Formula	Symmetry	Functional	Result
CsBBr$_{4}$	Cmcm, no. 63	r2SCAN+rVV10	average partial charge on cesium by Bader partitioning 0.87 e; average partial charge on boron by Bader partitioning 1.54 e; average partial charge on bromine by Bader partitioning -0.60 e
BaSrNb$_{2}$O$_{6}$	P4/mmm, no. 123	r2SCAN	average partial charge on barium by Bader partitioning 1.55 e; average partial charge on strontium by Bader partitioning 1.64 e; average partial charge on niobium by Bader partitioning 2.48 e; average partial charge on oxygen by Bader partitioning -1.36 e
Sr$_{2}$FeGeO$_{6}$	Fm-3m, no. 225	r2SCAN+U	average partial charge on strontium by Bader partitioning 1.63 e; average partial charge on iron by Bader partitioning 1.98 e; average partial charge on germanium by Bader partitioning 2.52 e; average partial charge on oxygen by Bader partitioning -1.29 e
orthorhombic perovskite yttrium indium oxide	-	r2SCAN	average partial charge on yttrium by Bader partitioning 2.24 e; average partial charge on indium by Bader partitioning 1.94 e; average partial charge on oxygen by Bader partitioning -1.39 e